First-principles data

r2SCAN+U predicts that GeV2O6 (C2/m) has a calculated VBM–CBM gap of 1.37 eV.
r2SCANh gives Na3Ag2AuS3 (Pnma) a calculated minimum direct band gap of 2.67 eV, a calculated E_gap with SO coupling of 2.48 eV, a theoretical density of 4.45 g/cm³ and a decomposition energy ΔE_d (compound minus competing phases) of 21 meV per atom.